{"compound": "PH3 adsorbed on β-Si3N4(0001) carrying 6.0 Cl atoms and 6.0 NH groups per square nanometre", "system": "adsorbed as the whole molecule, 0.67 per square nanometre", "method": "r2SCAN+rVV10", "minimum non-bonding separation of adsorbate P from surface Cl [Å]": 3.54, "largest change in P–H bond distance upon adsorption [Å]": 0.000}